Simulation summary

Within CHGNet 0.3.0 (machine-learned potential), Ti3VO8 (P63mc) is found to have an atomic volume of 12 Å³/atom.

RbCeOSe (Pmm2) (+1.2% biaxial strain in the (001) plane) was studied in PBEsol, where its magnetic moment per atom equals 0.2 Bohr magnetons per atom.

Within MACE-MPA-0 (machine-learned potential), GeO8Si2Zr (P3) (at 8 GPa) is found to have an atomic volume of 16 Å³/atom.

HfPb2SnTe6 (P-3m1) (at 3 GPa) was studied in MACE-MPA-0 (machine-learned potential) (remark: doubtful: it relaxed to a cell whose proportions differ from the given one's by over 8%), where its atomic volume equals 31 Å³/atom.

La3RuAl2O9 (Cmmm) was studied in r2SCAN+rVV10, where its average DOS within approximately ±0.4 eV of the Fermi level equals 0.156 states/eV per atom and its spin polarization near EF equals -6.06 %.

BrSbTl2 (P-6m2) was studied in r2SCAN+rVV10, where its calculated band gap equals 0.0 eV.

Within CHGNet 0.3.0 (machine-learned potential), rhombohedral Ni3Se2 (R32) (-1.5% equibiaxial strain in (0001), other strain components zero) (remark: without LO-TO splitting) is found to have a highest-frequency Γ mode without LO–TO splitting of 233 cm-1.

Within PET-MAD-S 1.6 (machine-learned potential), a sheet of ZrSnSe4 (+2.4% uniaxial strain in its plane, at right angles to a shortest lattice vector) is found to have an E(ε) − E(0) of 3.856 meV per atom and a uniaxial stress (tension positive) of 1.208 N/m.

Within PBEsol, Co2Ge4NiPd (Pm) (+2% [010] uniaxial strain, lateral dimensions fixed) is found to have an average DOS within approximately ±0.2 eV of the Fermi level of 0.325 states/eV per atom, an E(ε) − E(0) of 2.817 meV per atom and a σ (uniaxial, tension positive) of 3.583 GPa.

Within PBEsol, a 2D form of Nb2Se7Ta2Te is found to have an average nearest-neighbor distance of 2.598 Å, a geometric thickness (center to center of the outermost atoms) of 3.587 Å, a unit cell dimension a of 6.906 Å, a unit cell dimension b of 11.96 Å and a Te-site bond length averaged over the 3 nearest neighbours of 2.789 Å.

Within WC, PdRuSi (P-62m) (+2% biaxial strain in the (0001) plane) is found to have a magnetic moment per atom of 0.1 Bohr magnetons per atom.

Within GFN1-xTB (tight binding), C8Si7Sn (P3m1) (+3% uniaxial deformation along [11-20]) is found to have an E(ε) − E(0) of 10.76 meV per atom and a σ (uniaxial, tension positive) of 9.874 GPa.